Simulation summary

alpha-Al2O3 (space group R-3c), Au on Al's site, charge +1, spin 1/2, about C1 symmetry, nucleus: Al with 6 O at 1.82 to 2.02 Å, 2.86 Å from the atom with the most spin by PBEsol on HSE06 geometries -> ²⁷Al C_Q -2.35 MHz, net spin within the atom's Voronoi cell -0.002 electrons
wurtzite AlN (space group P63mc), Co on Al's site, charge -1, spin 3/2, about C3v symmetry, nucleus: Al with 4 N at 1.84 to 1.91 Å, 3.11 Å from the atom with the most spin, mean of 6 alike by HSE06 -> ²⁷Al C_Q -4.67 MHz, quadrupole asymmetry parameter 0.38, net spin within the atom's Voronoi cell 0.006 electrons, d contribution to the site's PAW-sphere spin magnetisation 0.002 electrons